Computed values

tetragonal Rh6RuCr (P4/mmm, tetragonal), recoil-free γ-ray resonance absorption by ruthenium-99 by r²SCAN => Ru IS vs. Ru metal -0.06 mm/s, eQV_zz(Ru) 0.16 mm/s, ruthenium electric field gradient (V_zz) 2.11 ×10²¹ V/m², (V_xx − V_yy)/V_zz at the Ru site 0.00
monoclinic GaSc2Ge (P2_1/m, monoclinic) by r²SCAN => ε_2 at 3 eV excluding the intraband (Drude) term 12, ε_2 at 5 eV excluding the intraband (Drude) term 12
hexagonal Al3CrY3Si2 (P-62m, hexagonal) by r²SCAN => magnetic moment per atom 0.00 Bohr magnetons per atom
Al6Ge5 (R-3c) by r²SCAN => V/N 20.1 Å^3/atom